Computed values

[optB88-vdW] SrCuSi3 in I4mm, In substituting for Si (5-fold site), 1 in 27: density of states within about 0.4 eV of the Fermi level = 0.220 states/eV per atom
[PET-OMAD-S (machine-learned potential)] Mo-Cu-Al compound MoCuAl₄ in P4/mmm: lowest optical phonon at the zone centre (negative if imaginary) = 154.2 cm⁻¹
[vdW-DF2] AcCuF6 in R-3m (remark: doubtful: it includes the strain energy of another functional's geometry): formation energy = -3.05 eV/atom
[PET-OMat-S (machine-learned potential)] gallium aluminum nitride (Ga₄Al₃N₇) in Cm: shear modulus (Hill average) = 114.5 GPa, Young's modulus (Hill average) = 282.9 GPa, Poisson's ratio (Hill average) = 0.235, Vickers hardness (empirical estimate) = 17.30 GPa
[r²SCAN] RuO2 in C2/m, (100) surface, 6.9 Å film: mean distance to the nearest neighbour = 1.908 Å, distance between the film's outermost nuclei = 6.275 Å, shortest distance between two atoms = 1.891 Å
[TM] iron cobalt nitride (FeCo₃N₄) in P4̄3m: calculated band gap = 0.00 eV
[r²SCAN] tantalum molybdenum oxide (Ta₂MoO₆) in P4₂/mnm, (001) surface, slab thickness = 8.5 Å: work function = 3.53 eV
[HSE] ruthenium boride (Ru₂B₃) in P6₃/mmc, Hf_Ru defect, 1/16 substitution: substitution energy = 1.43 eV
[r2SCAN+D3(BJ)-ATM] ordered InSe₀.₁₂₅S₀.₈₇₅ in Pm, P_S defect (site 1 of 7), 1/14 substitution: substitution energy = 2.37 eV
[WC] beta-MoB2 in R-3m, Br substituting for B (site 1 of 2), 1 in 16: density of states within about 0.4 eV of the Fermi level = 0.291 states/eV per atom
[r2SCAN+D3(BJ)] rubidium potassium gold antimonide (Rb₃KAu₂Sb₂) in Pm, V_K⁰ defect, 32-atom supercell (remark: doubtful: the moment doesn't fit the electron count, so bands are partly filled on this k-mesh): net spin moment of the cell = 0.725 μB, largest spin moment on one atom = 0.087 μB
[r²SCAN] Hf-Ru-Ir compound Hf₄Ru₃Ir, (100) slab, thickness ≈ 11 Å, indexed as {110} in the underlying cubic cell: density of states within about 0.2 eV of the Fermi level = 0.478 states/eV per atom
[r2SCAN0] BaCa₂MgSi₂O₈ in P3̄, Na_Ca defect, 1/6 substitution: calculated gap between filled and empty levels = 0.000 eV, net spin moment of the cell = 1 μB, largest spin moment on one atom = 0.264 μB
[MACE-MPA-0 (machine-learned potential)] barium strontium bismuth oxide (Ba₂Sr₄Bi₃O₂) in I4/mmm: volume = 33.6 Å³/atom
[r2SCAN+SOC] Ba-Rh compound Ba₂Rh in P4₂/mnm, (110) surface, slab thickness = 10.1 Å: surface energy = 0.34 J/m2
[r2SCAN+rVV10] Zr-Ti-Mn compound ZrTi₄Mn in C2/m, Ta_Zr defect, with 25% tantalum: density of states within about 0.4 eV of the Fermi level = 0.894 states/eV per atom